Computed values

1. CrRhAs [P-62m], (10-10) surface, 11.1 Å film: AM05 (remark: not the ground state) work function φ 4.06 eV
2. tetragonal AuAl [P4/nmm], (001) slab, t_film = 21.0 Å: r2SCAN+D4 work function φ 4.15 eV
3. CaPdAs2 [Cmcm], (001) surface, 4.6 Å film: DFT (PBEsol) work function φ 4.29 eV
4. orthorhombic La3Ir3Ga2 [Cmcm], (010) slab, t_film = 11.8 Å: r2SCAN meta-GGA work function φ 2.89 eV
5. trigonal La3BiSe2 [P-3m1], (10-10) slab, t_film = 7.6 Å: DFT-LDA work function φ 3.29 eV
6. Sr2Pd [Pnma], (001) surface, 14.5 Å film: DFT (PBEsol) work function φ 2.52 eV
7. tetragonal Pd4As [P-421c], (101) slab, t_film = 7.6 Å: r2SCAN meta-GGA work function φ 4.52 eV
8. triclinic Ag7Al3 [P-1], (001) slab, t_film = 14.0 Å: optB88-vdW work function φ 4.15 eV
9. tetragonal TaPtNiCu [I-4m2], (100) slab, t_film = 5.7 Å: r2SCAN meta-GGA work function φ 4.81 eV
10. YAgSn, (10-10) film, t ≈ 8 Å, outermost Ag atoms replaced with Zn: DFT (PBEsol) work function φ 4.58 eV
11. hexagonal LaIrSb [P-62m], (10-10) slab, t_film = 12.9 Å: HSE06 hybrid DFT work function φ 2.65 eV
12. tetragonal Rh4NiIn5 [P4/mmm], (110) slab, t_film = 6.6 Å: r2SCAN+rVV10 work function φ 4.63 eV
13. hexagonal WCo5 [P-62m], (10-10) slab, t_film = 11.3 Å: GAM (remark: doubtful) work function φ 4.25 eV
14. cubic AuAgSb [F-43m], (110) slab, t_film = 9.1 Å: optB88-vdW work function φ 4.82 eV
15. NbRh5 [Cmmm], (100) surface, 3.8 Å film: HSE06 hybrid DFT work function φ 4.77 eV
16. NbWS2Te2, sheet: SOGGA (remark: doubtful) work function φ 4.93 eV